| formula | space group | system | method | remark | result |
|---|---|---|---|---|---|
| monoclinic HfO2 | P21/c | In on Hf's site next to Ti on Hf's site, charge 0, spin 1/2, about C1 symmetry, nucleus: O with 3 Hf at 2.04 to 2.15 Å, 2.67 Å from the atom with the most spin | r2SCAN on HSE06 geometries | a lower, rearranged state exists | C_Q(¹⁷O) 1.02 MHz; Voronoi spin population of the atom 0.067 electrons |
| alpha-aluminium oxide | - | aluminum-site zinc neighboring an interstitial copper atom, charge +1, spin 1/2, about C1 symmetry, nucleus: O with 3 Al at 1.85 to 2.03 Å, 1 Cu at 1.96 Å and 1 Zn at 2.13 Å, 1.96 Å from the atom with the most spin | r2SCAN on HSE06 geometries | the sign means little, as η is near 1 | C_Q(¹⁷O) -1.98 MHz |